DFT results

r2SCAN+rVV10//rev-vdW-DF2 gives Ti(CH₂)(CH₃)* → Ti(CH₃)* + CH₂* on TiSi₂(021) (C49, Si-term., a < c < b) (remark: the same calculation in rev-vdW-DF2 missed its lab check) an activation barrier from the adsorbed reactant of 0.94 eV.